Formula & Space group & System & Functional & Remark & Specific surface energy [J m-2] \\
\hline
ZrTa5Ru6 & P2/m & (001) surface, 6.8 Å film & rMS-RPBEl & doubtful: it includes the strain energy of another functional's geometry & 2.34 \\
BaIrCu & C2/m & (100) surface, 15.9 Å film & r2SCAN & - & 0.61 \\